DFT results

HfZrTiSe6 (space group P312), +1% biaxial strain in the (0001) plane by HSE06+D3 → strain normal to the (0001) plane -0.408 %
CuCo₃Al₂ (space group P4/mmm), constrained to the TiCo₃Al₂ lattice by DFT (LDA) → net moment 0.16 μB per atom
ordered GaSe₀.₅S₀.₅ (space group Cm), uniaxially strained by -2% along [100] by PET-OMat-S+D3(BJ) (machine-learned potential) (remark: doubtful: it relaxed to a cell whose proportions differ from the given one's by over 8%) → volume 23.1 Å³ per atom
MnPdNiGa (space group I4̄m2), under biaxial strain of +2% in the (001) plane, other dimensions fixed by DFT-PBEsol → orbital moment of the most magnetic element 0.025 μB, energy relative to the unstrained cell 11.08 meV/atom, mean in-plane stress, positive in tension 6.517 GPa
ZrNbSe₃Te (space group Pm) by DFT-HSE06 → computed band gap 0.00 eV
ordered Ga₀.₂Al₀.₈P₀.₈As₀.₂ (space group R3m), shear strain of +3.6% between the [0001] and [112̄0] directions by DFT-HSE06 → computed band gap 1.93 eV
MnFePb₂ (space group P4/mmm) by DFT (LDA) (remark: doubtful: it includes the strain energy of another functional's geometry) → energy of formation 0.78 eV per atom
ordered Cd₂PdGa₀.₅Al₀.₅ (space group P6̄m2), under biaxial strain of +2.4% in the (0001) plane, other dimensions fixed by r2SCAN-L → density of states within about 0.2 eV of the Fermi level 0.256 states/eV per atom, mean in-plane stress, positive in tension 4.910 GPa
PbFI, two-dimensional (2D) nanosheet by DFT-r2SCAN → ionization potential 6.87 eV
AgCo₄Ni₃ (space group P3m1) by HSEsol (remark: doubtful: the run may have ended in a false, metastable or unconverged electronic or spin state) → density of states within about 0.2 eV of the Fermi level 0.258 states/eV per atom, spin polarisation near the Fermi level -18.65 %, largest spin moment on one atom 2.149 μB
CdZr3C2 (space group P63/mmc) by DFT-PBEsol → energy of formation -0.74 eV per atom
Pb₂HfSnO₆ (space group Fm3̄m) by DFT (LDA) → energy of formation -2.29 eV per atom